First-principles data

Calculations on an O vacancy with 2 N in place of 2 O beside it near the interface of amorphous SiO2 on amorphous InGaZnO4 (model 2) (2.3 Å into the amorphous InGaZnO4 from interface 1) with HISS (remark: one site in one model; a metastable level in HSE06; the defect moves or rebonds away from this site; includes a wider rearrangement of the stack; an unsure charge correction; its depth differs with its charge; the same calculation in HSE06 missed its lab check) yield a thermodynamic charge-state transition energy (+2/+1) measured from the valence band top of amorphous InGaZnO$_{4}$ of 1.91 eV.
Calculations on the reaction Rh(acac)(cod)* + O* → Rh(CH3C(O)CHC(CH2)O)(cod)* + OH* on Rh(111) (acac: acetylacetonate, cod: 1,5-cyclooctadiene) with optB88-vdW//rev-vdW-DF2 (remark: the same calculation in rev-vdW-DF2 missed its lab check) yield a ΔE‡ from the separately adsorbed reactants of 1.05 eV.
With GGA-PBEsol, we obtain for zinc blende Ga0.75Sc0.25N with Y on 2.08% of the cation sites (stress-free, one quasi-random Ga35Sc12YN48 cell) (remark: not checked against measurements) a lattice parameter a of 4.601 Å.
Calculations on the Rh$_{Ge}$ defect in zinc-blende Ge$_{0.5}$Si$_{0.5}$ [F-43m, no. 216] with DD-RSH-CAM (remark: not converged with the cell's size) yield a free-to-bound emission linewidth at room temperature (hole capture in charge state -1) of 0.30 eV.
Calculations on one H2 molecule in amorphous hydrogenated silicon carbonitride (a-SiCN:H) containing 39 at.% hydrogen (Si$_{36}$N$_{22}$C$_{28}$H$_{54}$ model) (at rest in the lowest-energy site of one cell, centered 2.59 Å from the nearest atom of the pristine glass, shortest H–H contact 2.61 Å) with r²SCAN+rVV10 (remark: the glass is a bond-switching model) yield a highest harmonic normal-mode frequency of the gas species with the glass network fixed of 4310 cm-1, a 2nd highest harmonic frequency of the guest (host atoms fixed) of 330 cm-1, a 3rd largest harmonic wavenumber of the guest species with the host immobilized of 270 cm-1, an ω$_{harm}$ of the guest (4th highest mode, fixed host) of 190 cm-1, an ω$_{harm}$ of the guest (5th highest mode, fixed host) of 140 cm-1 and an ω$_{harm}$ of the guest (6th highest mode, fixed host) of 140 cm-1.
With rev-vdW-DF2, we obtain for Ta(NH$_{2}$)F$_{5}$* → TaF$_{5}$* + NH$_{2}$* on the N-terminated ε-TaN(10-11) surface (remark: this method puts whole depositions too far uphill; a bond is so stretched that an adsorbate may be little more than its pieces) an energy of reaction with all species adsorbed separately of -1.21 eV.
Calculations on O on As's site in free-standing monolayer arsenene (buckled honeycomb) with HSE (remark: such values missed their lab check) yield an acceptor level (−1/0) above E$_{v}$ of 1.77 eV, an acceptor level (−1/0) below E$_{c}$ of 0.50 eV and an absolute (0/-1) transition level (vacuum level = 0) of -4.09 eV.
With HSE06 + transition-state theory with r²SCAN prefactors, we obtain for a-In-Ga-Zn-O (In:Ga:Zn = 2:3:1) containing an H_i defect (number of atoms: 174, sample index: 8) (remark: a learned potential made the glass; the activation energy is too high, to judge by measurements) an activation energy E$_{a}$ for diffusion of the defect with charge +1 between 100 and 400 °C of 1.27 eV and a log10 of the diffusion pre-exponential factor D$_{0}$ in cm²/s, charge state +1, 100 to 400 °C of -1.5.
Calculations on an O atom (bonded to 1 In and 2 Ga; 2.56 Å from the defect) at interstitial H (charge +1; as a hydroxyl; nearest metals Ga at 2.4 Å, Ga at 2.6 Å, In at 2.7 Å, In at 2.8 Å and In at 2.8 Å) in glassy InGaZnO$_{4}$ with r²SCAN (remark: not checked against measurements; a learned potential made the glass; without the cell's charged background, about 0.2 eV higher per unit of positive charge; with the core hole its sign may differ) yield an O 1s BE shift (initial state only) vs. mean O BE of the defect-free film of 0.64 eV and a defect-induced initial-state shift in the O 1s binding energy of the same atom of 0.17 eV.
Calculations on atomic O adsorbed on bare Pd(111) (coverage 0.95 per nm²) with r²SCAN+rVV10 (remark: this method missed its lab check) yield a ΔE$_{ads}$ (negative means binding) of -4.38 eV and an adsorption energy E$_{ads}$, with ½ E(O$_{2}$) as the adsorbate reference of -1.55 eV.
With HSE06 on r²SCAN+rVV10 geometries, we obtain for layered hexagonal (held flat) AlN with In on 8.33% of the cation sites, with the dopants confined to every second basal plane (stress-free, Al44In4N48 cell) (remark: this method missed its lab check) a theoretical electronic band gap (counting any defect levels) of 4.0 eV.
With r²SCAN+rVV10, we obtain for a free-standing (101) film of 8 cation layers cut from polar orthorhombic (Pca21) Hf0.5Zr0.5O2 (polar axis c, Hf and Zr in alternate planes, at +3% biaxial strain, with 1 × (OH⁻ added on the positive face and H⁺ added on the negative face) per 39 Å² cell) (remark: not checked against measurements) a cation layer 1–2 spacing (numbering from the +P face) of 1.329 Å, a cation layer 2–3 spacing (numbering from the +P face) of 1.964 Å, a cation layer 3–4 spacing (numbering from the +P face) of 1.713 Å, a cation layer 4–5 spacing (numbering from the +P face) of 1.811 Å, a cation layer 5–6 spacing (numbering from the +P face) of 1.730 Å and a cation layer 6–7 spacing (numbering from the +P face) of 1.881 Å.